Calculated properties

Crystal; Symmetry; Case; Method; Result
Sr₅Ir₃O₁₂; P6̄2m; -; r2SCAN+D3(BJ); density of states within about 0.4 eV of the Fermi level 0.510 states/eV per atom
Ag₄Zn₃; Cmmm; -; r2SCAN+D4; density of states within about 0.4 eV of the Fermi level 0.324 states/eV per atom
Cu₈O₇; I4̄m2; -; DFT-HSE06; "density of states within about 0.4 eV of the Fermi level 0.104 states/eV per atom; spin polarisation near the Fermi level -97.99 %; largest spin moment on one atom 0.718 μB"
AgCuZn₂; I4̄m2; V_Zn⁰ center (site 2 of 2), 36-atom host supercell; DFT-r2SCAN; density of states within about 0.4 eV of the Fermi level 0.241 states/eV per atom